Calculated properties

Compound & Space group & System & Functional & Remark & Result \\
\hline
LaIrRhSnP & P4/nmm & (100) surface, 4.1 Å film & DFT (r2SCAN) & - & electronic DOS in a window of about ±0.2 eV centered on the Fermi energy 0.563 states/eV per atom \\
rhombohedral La$_{2}$AsTe & R$\bar{3}$m & - & r2SCAN+SOC & - & electronic DOS in a window of about ±0.2 eV centered on the Fermi energy 0.440 states/eV per atom; average electron speed at the Fermi level 5.395 10⁵ m/s \\
Mg2IrSi2 & P4/mbm & (100) surface, 12.4 Å film & HSE12s+SOC & - & electronic DOS in a window of about ±0.2 eV centered on the Fermi energy 0.330 states/eV per atom \\
orthorhombic Pd$_{2}$P(110) & Cmc2$_{1}$ & thickness t = 7.9 Å & BEEF-vdW & - & electronic DOS in a window of about ±0.2 eV centered on the Fermi energy 0.518 states/eV per atom \\
rhombohedral Nb$_{2}$TaHfC$_{4}$(11$\bar{2}$0) & R3m & thickness t = 4.8 Å & hybrid DFT (HSE06) & - & electronic DOS in a window of about ±0.2 eV centered on the Fermi energy 0.309 states/eV per atom \\
tetragonal InAu$_{4}$Sc$_{5}$(110) & P4/mmm & thickness t = 9.5 Å & hybrid DFT (HSE06) & - & electronic DOS in a window of about ±0.2 eV centered on the Fermi energy 0.603 states/eV per atom \\
trigonal BaSbAs(11$\bar{2}$0) & P3m1 & thickness t = 9.6 Å & hybrid DFT (HSE06) & - & electronic DOS in a window of about ±0.2 eV centered on the Fermi energy 0.333 states/eV per atom \\
Ni3GeSi2 & - & (001) film, about 8 Å thick ({101} on the underlying tetragonal axes), with Pd for the outermost Ni & DFT (PBEsol) & - & electronic DOS in a window of about ±0.2 eV centered on the Fermi energy 0.450 states/eV per atom \\
tetragonal GaCuPt$_{2}$(100) & I4/mmm & thickness t = 4.0 Å & r2SCAN+SOC & doubtful & electronic DOS in a window of about ±0.2 eV centered on the Fermi energy 0.468 states/eV per atom \\
monoclinic SnGaBaSb$_{3}$(010) & P2$_{1}$/m & thickness t = 6.7 Å & DFT (r2SCAN) & - & electronic DOS in a window of about ±0.2 eV centered on the Fermi energy 0.377 states/eV per atom \\
orthorhombic Ga$_{5}$NiPdSr(010) & Imm2 & thickness t = 10.7 Å & DFT-LDA & - & electronic DOS in a window of about ±0.2 eV centered on the Fermi energy 0.489 states/eV per atom \\
Co3Si2 & P-3m1 & (10-10) surface, 9.7 Å film & hybrid DFT (HSE06) & - & electronic DOS in a window of about ±0.2 eV centered on the Fermi energy 0.278 states/eV per atom \\
Y8FeGa2 & C2/m & (110) surface, 14.3 Å film & SG4 & - & electronic DOS in a window of about ±0.2 eV centered on the Fermi energy 1.169 states/eV per atom \\
LaAg3Zn2 & P63/mmc & (10-10) surface, 11.8 Å film & DFT (PBEsol) & - & electronic DOS in a window of about ±0.2 eV centered on the Fermi energy 0.487 states/eV per atom \\
cubic NiIrY$_{2}$(110) & Fm$\bar{3}$m & thickness t = 9.5 Å & BLYP & - & electronic DOS in a window of about ±0.2 eV centered on the Fermi energy 0.613 states/eV per atom \\
tetragonal TaSr$_{2}$O$_{4}$(100) & I4/mmm & thickness t = 6.0 Å & DFT (r2SCAN) & - & electronic DOS in a window of about ±0.2 eV centered on the Fermi energy 0.362 states/eV per atom \\
AgGa4Al3 & C2/m & - & HSE12s & - & electronic DOS in a window of about ±0.2 eV centered on the Fermi energy 0.382 states/eV per atom \\
orthorhombic Sn$_{2}$AuPd$_{8}$(001) & Immm & thickness t = 12.0 Å & r2SCAN+rVV10 & - & electronic DOS in a window of about ±0.2 eV centered on the Fermi energy 0.445 states/eV per atom \\
EuRu2As2 & I4/mmm & (101) surface, 7.7 Å film & hybrid DFT (HSE06) & - & electronic DOS in a window of about ±0.2 eV centered on the Fermi energy 0.379 states/eV per atom; electron spin polarization in an energy window around E$_{F}$ 36.66 %; max. atomic spin moment m$_{s}$ 6.976 μ_B \\
orthorhombic Sc$_{5}$PS$_{4}$ & Immm & - & DFT (PBEsol) & - & electronic DOS in a window of about ±0.2 eV centered on the Fermi energy 0.446 states/eV per atom; Hill shear modulus 61.84 GPa; aggregate Young's modulus Y (VRH) 155.9 GPa; Poisson's ratio (Hill) 0.260; longitudinal wave velocity of the polycrystalline aggregate 7.189 km/s; isotropic aggregate V$_{S}$ 4.092 km/s \\
orthorhombic WV$_{2}$TiN$_{2}$(010) & Imm2 & thickness t = 8.4 Å & DFT-LDA & - & electronic DOS in a window of about ±0.2 eV centered on the Fermi energy 0.912 states/eV per atom \\
trigonal NbHfCN(11$\bar{2}$0) & P3m1 & thickness t = 4.7 Å & hybrid DFT (HSE06) & - & electronic DOS in a window of about ±0.2 eV centered on the Fermi energy 0.498 states/eV per atom \\
hexagonal Al$_{3}$RhIr$_{2}$Hf$_{3}$(10$\bar{1}$0) & P$\bar{6}$2m & thickness t = 18.6 Å & HISS & - & electronic DOS in a window of about ±0.2 eV centered on the Fermi energy 0.457 states/eV per atom \\
tetragonal AlNi$_{2}$Nb(110) & P4/mmm & thickness t = 13.7 Å & HISS & - & electronic DOS in a window of about ±0.2 eV centered on the Fermi energy 0.377 states/eV per atom \\